DFT results

At the r²SCAN+rVV10 with HSE06 band edges level, a CaF2 (111)/MgAl2Se4 (0001) junction shows a valence band offset (CaF2 relative to MgAl2Se4) of -3.94 eV and a conduction band offset (CaF2 relative to MgAl2Se4) of 3.60 eV. At the r²SCAN+rVV10 with HSE06 band edges level, a SrN2O6 (110)/AlAs (110) junction, lattice match 2 shows a valence band offset (SrN2O6 relative to AlAs) of -4.67 eV and a conduction band offset (SrN2O6 relative to AlAs) of -0.869 eV. According to r²SCAN+rVV10 with HSE06 band edges, P63/mmc MoS2(0001) on P63/mmc AgAlO2(10-10) has a valence band offset (MoS2 relative to AgAlO2) of 0.862 eV and a conduction band offset (MoS2 relative to AgAlO2) of -0.569 eV. At the r²SCAN+rVV10 with HSE06 band edges level, a MnPS3 (001)/K2Se (111) junction shows a valence band offset (MnPS3 relative to K2Se) of -2.02 eV and a conduction band offset (MnPS3 relative to K2Se) of -1.99 eV. At the r²SCAN+rVV10 with HSE06 band edges level, I4/mmm Ca4As2O(001) on Pnma GeS(100) shows a valence band offset (Ca4As2O relative to GeS) of 0.363 eV and a conduction band offset (Ca4As2O relative to GeS) of 0.534 eV. At the r²SCAN+rVV10 with HSE06 band edges level, a SrF2 (111)/BaTe2 (112) junction, lattice match 2 shows a valence band offset (SrF2 relative to BaTe2) of -6.08 eV and a conduction band offset (SrF2 relative to BaTe2) of 1.91 eV. At the r²SCAN+rVV10 with HSE06 band edges level, a cubic ZnS (110)/SrGeO3 (100) junction shows a valence band offset (ZnS relative to SrGeO3) of 1.35 eV and a conduction band offset (ZnS relative to SrGeO3) of -0.511 eV. According to r²SCAN+rVV10 with HSE06 band edges, a ZnGeAs2 (101)/TiPtGe (110) junction has a valence band offset (ZnGeAs2 relative to TiPtGe) of 0.113 eV and a conduction band offset (ZnGeAs2 relative to TiPtGe) of -0.370 eV. According to r²SCAN+rVV10 with HSE06 band edges, a CdCN2 (01-12)/MgF2 (101) junction has a valence band offset (CdCN2 relative to MgF2) of 4.34 eV and a conduction band offset (CdCN2 relative to MgF2) of -1.70 eV. According to r²SCAN+rVV10 with HSE06 band edges, a Cu2O (110)/K2SO4 (010) junction has a valence band offset (Cu2O relative to K2SO4) of 3.60 eV and a conduction band offset (Cu2O relative to K2SO4) of -2.03 eV. At the r²SCAN+rVV10 with HSE06 band edges level, a Bi2GeO5 (110)/tetragonal BaTiO3 (110) junction shows a valence band offset (Bi2GeO5 relative to BaTiO3) of 0.757 eV and a conduction band offset (Bi2GeO5 relative to BaTiO3) of 1.00 eV. At the r²SCAN+rVV10 with HSE06 band edges level, Fm-3m NaBr(100) on P-3m1 Ge2As2Te5(0001) shows a valence band offset (NaBr relative to Ge2As2Te5) of -2.11 eV and a conduction band offset (NaBr relative to Ge2As2Te5) of 2.77 eV. At the r²SCAN+rVV10 with HSE06 band edges level, Pm-3m SrTiO3(100) on C2/m In2Si2O7(110) shows a valence band offset (SrTiO3 relative to In2Si2O7) of 1.24 eV and a conduction band offset (SrTiO3 relative to In2Si2O7) of -0.199 eV. At the r²SCAN+rVV10 with HSE06 band edges level, a cubic LaAlO3 (110)/CuAlSe2 (110) junction shows a valence band offset (LaAlO3 relative to CuAlSe2) of -3.11 eV and a conduction band offset (LaAlO3 relative to CuAlSe2) of -0.553 eV. At the r²SCAN+rVV10 with HSE06 band edges level, Pna21 BeSiN2(100) on Pbcn AlTaO4(001), fit 3 shows a valence band offset (BeSiN2 relative to AlTaO4) of 1.31 eV and a conduction band offset (BeSiN2 relative to AlTaO4) of 2.83 eV. According to r²SCAN+rVV10 with HSE06 band edges, a BaSe3 (100)/ZnTe (111)B junction has a valence band offset (BaSe3 relative to ZnTe) of -0.587 eV and a conduction band offset (BaSe3 relative to ZnTe) of -0.764 eV.